ordered Sn0.5Ge0.5Se (P2_1/m) | r²SCAN (remark: doubtful: it includes the strain energy of another functional's geometry) | ΔHf -0.32 eV per atom